Calculated properties

α-cristobalite SiO2(101) with 4.9 NH2 per nm², etch step (*O)3SiF + HF(g) + H2O(g) → (*O)2SiF2 + *OH + H2O(g) (HF breaking the Si-O back bond, with H2O as the proton's relay), cell area 1.63 nm²
functional: transition-state theory on r²SCAN+rVV10
remark: this method missed its lab check on barriers; a proton is already shared or passed in the adsorbed state; other bonds change too; the surface is metastable, as it has a lower form
log10 of the rate constant of crossing the barrier in s⁻¹ (from the adsorbed state, 25 °C): -10.2
log10 of the rate constant of crossing the barrier in s⁻¹ (from the adsorbed state, 250 °C): -0.5
log10 of the rate constant of crossing the barrier in s⁻¹ (from the adsorbed state, 600 °C): 4.6